DFT results

[HSE] CdZn5Se4Te2 (space group P31m), +1.6% biaxial strain in the (0001) plane: lattice strain perpendicular to the (0001) planes = -0.945 %
[r²SCAN] D019 Ti3In (space group P63/mmc), -1% biaxial strain in the (0001) plane: lattice strain perpendicular to the (0001) planes = 0.578 %
[HSE] Ga3AlN3P (space group #160), (0001) in-plane biaxial strain of -1%: lattice strain perpendicular to the (0001) planes = 0.472 %
[HSE06+D3] MoS2 (space group P-6m2), +1.5% biaxial strain in the (0001) plane: lattice strain perpendicular to the (0001) planes = -0.530 %
[HSE06+D3] Al6Te2Se3S (space group #156), (0001) in-plane biaxial strain of +2%: lattice strain perpendicular to the (0001) planes = -1.058 %
[r²SCAN] Au2SnSb2 (space group #166), (0001) in-plane biaxial strain of -1.5%: lattice strain perpendicular to the (0001) planes = 2.545 %
[r2SCAN+D3(BJ)] GaAs5Se6Te3 (space group #156), (0001) in-plane biaxial strain of -1.5%: lattice strain perpendicular to the (0001) planes = 1.604 %
[r²SCAN] Ni2Ag2In5Bi (space group P3m1), -1.5% biaxial strain in the (0001) plane: lattice strain perpendicular to the (0001) planes = 1.861 %
[r²SCAN] ZrTi6Sn4 (space group #166), (0001) in-plane biaxial strain of +1%: lattice strain perpendicular to the (0001) planes = -0.488 %
[rev-vdW-DF2] Sb4Se3 (space group #166), (0001) in-plane biaxial strain of -3%: lattice strain perpendicular to the (0001) planes = 4.141 %
[r²SCAN] ordered Ta0.5Nb0.5Ir3 (space group #187), (0001) in-plane biaxial strain of +4.5%: lattice strain perpendicular to the (0001) planes = -2.550 %
[r2SCAN+D3(BJ)] 6R-tantalum diselenide (space group #160), (0001) in-plane biaxial strain of -1%: lattice strain perpendicular to the (0001) planes = 0.410 %
[HSE06+D3] Hf3Br2Cl4 (space group #156), (0001) in-plane biaxial strain of -2.25%: lattice strain perpendicular to the (0001) planes = 0.937 %
[GGA-PBEsol] neptunium tribromide (space group #176), (0001) in-plane biaxial strain of +0.8%: lattice strain perpendicular to the (0001) planes = -0.885 %
[r2SCAN+D3(BJ)] HfTi2Te6 (space group #162), (0001) in-plane biaxial strain of +2.4%: lattice strain perpendicular to the (0001) planes = -1.419 %
[r2SCAN+D3(BJ)] Zr3Se5Te (space group #146), (0001) in-plane biaxial strain of -3%: lattice strain perpendicular to the (0001) planes = 1.280 %
[r²SCAN] TiTa5Ge3 (space group #146), (0001) in-plane biaxial strain of +0.8%: lattice strain perpendicular to the (0001) planes = -0.917 %
[r2SCAN+D3(BJ)] Zr3S2Se2Te2 (space group #164), (0001) in-plane biaxial strain of -2%: lattice strain perpendicular to the (0001) planes = 1.035 %
[r²SCAN] BaSr2RuSb2O6 (space group P3m1), +3% biaxial strain in the (0001) plane: lattice strain perpendicular to the (0001) planes = -1.407 %
[r2SCAN+D3(BJ)] Sn3Pt2Se10 (space group P-3m1), -2% biaxial strain in the (0001) plane: lattice strain perpendicular to the (0001) planes = 2.682 %
[r²SCAN] hexagonal lanthanum oxysulfide, (0001) in-plane biaxial strain of +4.5%: lattice strain perpendicular to the (0001) planes = -3.828 %
[GGA-PBEsol] ErOF (space group R-3m), -1% biaxial strain in the (0001) plane: lattice strain perpendicular to the (0001) planes = 1.027 %
[r2SCAN+D3(BJ)] 2H-niobium disulfide, (0001) in-plane biaxial strain of +1.5%: lattice strain perpendicular to the (0001) planes = -0.714 %
[GGA-PBEsol] Co3Pt2 (space group P-3m1), +0.75% biaxial strain in the (0001) plane: lattice strain perpendicular to the (0001) planes = -0.540 %
[HSE] Ni3ZnO7 (space group #148), (0001) in-plane biaxial strain of +2%: lattice strain perpendicular to the (0001) planes = -1.950 %
[HSE] Al6N5As (space group #146), (0001) in-plane biaxial strain of -0.5%: lattice strain perpendicular to the (0001) planes = 0.268 %
[HSE] Pb4SnSe2Te3 (space group R-3m), +2.25% biaxial strain in the (0001) plane: lattice strain perpendicular to the (0001) planes = -2.269 %
[r²SCAN] YZrTiNi9 (space group #160), (0001) in-plane biaxial strain of -1%: lattice strain perpendicular to the (0001) planes = 0.767 %
[r²SCAN] Pt2In (space group #194), (0001) in-plane biaxial strain of +2%: lattice strain perpendicular to the (0001) planes = -1.241 %
[GGA-PBEsol] Co6PtGe4 (space group #156), (0001) in-plane biaxial strain of -1.5%: lattice strain perpendicular to the (0001) planes = 1.903 %
[r²SCAN] LaNiO3 (space group R-3c), +3% biaxial strain in the (0001) plane: lattice strain perpendicular to the (0001) planes = -2.288 %
[r2SCAN+rVV10] manganese selenide (space group #164), (0001) in-plane biaxial strain of -1%: lattice strain perpendicular to the (0001) planes = 1.351 %